DFT (r2SCAN) predicts that NbC on Cd2SeTe(110) has an interfacial energy of 1.09 J m⁻².

DFT (r2SCAN) gives Ni₃Ge on top of Si(111) an interfacial energy of -0.282 J m⁻².

DFT (r2SCAN) gives CoSi₂ on top of ZnS(110) an interfacial energy of 1.61 J m⁻².

DFT (r2SCAN) predicts that HfSi on top of BeTe(110) has an interfacial energy of 1.29 J m⁻².

DFT (r2SCAN) predicts that YSi on top of Si(100) has an interfacial energy of 0.922 J m⁻².

DFT (r2SCAN) gives Sb on top of InAs(110) an interfacial energy of 0.553 J m⁻².

DFT (r2SCAN) predicts that Zn on top of GaP(100) has an interfacial energy of 0.543 J m⁻².

DFT (r2SCAN) gives Ca on top of SiGe(110) an interfacial energy of -1.42 J m⁻².

DFT (r2SCAN) gives Gd₃Si₅ on top of InAs(100) an interfacial energy of -0.00717 J m⁻².

DFT (r2SCAN) gives Pd on top of SiGe(100) an interfacial energy of -3.49 J m⁻².

DFT (r2SCAN) predicts that HfC on top of ZnTe(110) has an interfacial energy of 0.755 J m⁻².

DFT (r2SCAN) predicts that Ru₂Si on top of InAs(110) has an interfacial energy of 1.12 J m⁻².

DFT (r2SCAN) gives NiAs on BeTe(001) an interfacial energy of 1.06 J m⁻².

DFT (r2SCAN) gives Ta on top of InP(100) an interfacial energy of -0.629 J m⁻².

DFT (r2SCAN) gives Al on Ge(001) an interfacial energy of 0.821 J m⁻².

DFT (r2SCAN) gives In on SiGe(001) an interfacial energy of 0.500 J m⁻².